Calculations on the (110) surface of MgSc2Ni (space group P4/mmm) (4.5 Å film) with DFT-HSE06 yield a density of states within about 0.2 eV of the Fermi level of 0.757 states/eV per atom.

With DFT-HSE06, we obtain for the (001) surface of ScZrBi (space group P4/nmm) (7.9 Å film) a density of states within about 0.2 eV of the Fermi level of 0.533 states/eV per atom.

With HISS, we obtain for the Cu2Si(10-10) surface (space group P-62m) (9.9 Å thick film) a density of states within about 0.2 eV of the Fermi level of 0.245 states/eV per atom.

With HISS, we obtain for the Zr4NS(100) surface (space group I4_1md) (7.9 Å thick film) a density of states within about 0.2 eV of the Fermi level of 0.543 states/eV per atom.

With DFT (LDA), we obtain for a sheet of W4NbS8Se2 (space group Cm) (2 monolayers) a density of states within about 0.2 eV of the Fermi level of 0.261 states/eV per atom.

Calculations on a (10-11) film of Ga3Ag3Mg (roughly 13 angstroms thick, using the ordered phase's crystallographic axes, outermost silver atoms replaced by copper) with DFT-r2SCAN (remark: doubtful) yield a density of states within about 0.2 eV of the Fermi level of 0.268 states/eV per atom.

Calculations on a (100) film of Au3SbBi2 (film thickness ca. 14 Å, Miller–Bravais indices {11-20} in the hexagonal parent, Pb substitution at the outermost Bi positions) with v2-sregTM yield a density of states within about 0.2 eV of the Fermi level of 0.437 states/eV per atom.

With mBEEF, we obtain for the AlAg3(001) surface (space group C2/c) (7.0 Å thick film) (remark: doubtful) a density of states within about 0.2 eV of the Fermi level of 0.406 states/eV per atom.